Q: What does SevenNet-0 (machine-learned potential) give for NbZn₂Co (space group P4/mmm, no. 123)?
A: The cell volume per atom is 14.5 Å³ per atom.

Q: What does AM05 give for Mn2B (space group Fddd)?
A: The average DOS within approximately ±0.4 eV of the Fermi level is 0.971 states/eV per atom.

Task: estimate the GW (G0W0 from HSE06) result for Li₂SnGeSe₄ (space group I4̄2m, no. 121).
Answer: calculated E_g (direct) 2.265 eV

Task: estimate the OFR2 result for Hf₆CoSe₂ (space group P6̄2m, no. 189) (+1.6% [11̄00] uniaxial strain).
Answer: average DOS within approximately ±0.2 eV of the Fermi level 0.521 states/eV per atom

Q: What does DFT-LDA give for YLu₂As₃ (space group I4/mmm, no. 139) (remark: doubtful: it includes the strain energy of another functional's geometry)?
A: The E_form is -1.51 eV atom⁻¹.

Task: estimate the mTASK result for Ti₂Si₅C₇ (space group R3m, no. 160) (-2.25% (0001) biaxial strain).
Answer: calculated E_g (direct) 1.658 eV

Task: estimate the PBEsol+DMFT result for CoPd₃ (space group R3̄m, no. 166) (pressurized to 10 GPa).
Answer: calculated band-gap energy 0.00 eV

Q: What does DFT (PBEsol) give for Mn₆WFe (space group Amm2, no. 38) (remark: doubtful)?
A: The average DOS within approximately ±0.2 eV of the Fermi level is 1.333 states/eV per atom, the spin polarization near the Fermi level is 4.00 % and the maximum local spin moment is 2.071 μB.

Task: estimate the r2SCAN meta-GGA result for Ir2Sn (space group Pnma).
Answer: lattice parameter a 5.683 angstrom, unit-cell edge length b 4.107 angstrom, c 8.244 angstrom, ρ 17.37 g/cm3 and mean nearest-neighbor separation 2.686 angstrom

Q: What does DFT (PBEsol) give for LuAu₂ (space group P6/mmm, no. 191)?
A: The cell volume per atom is 19.9 Å³ per atom.

Q: What does DFT (PBEsol) give for PdPtCoTe₆ (space group P312, no. 149)?
A: The average DOS within approximately ±0.2 eV of the Fermi level is 0.372 states/eV per atom.

Q: What does Stillinger-Weber (force field) give for Zn₃SeTe₂ (space group Cc, no. 9)?
A: The polycrystalline shear modulus in the Voigt-Reuss-Hill approximation is 28.36 GPa, the E_VRH is 74.87 GPa, the isotropic Poisson ratio (VRH) is 0.320, the polycrystalline longitudinal sound velocity is 4.393 km/s, the isotropic aggregate V_S is 2.260 km/s and the Debye temperature from elastic constants is 252.9 K.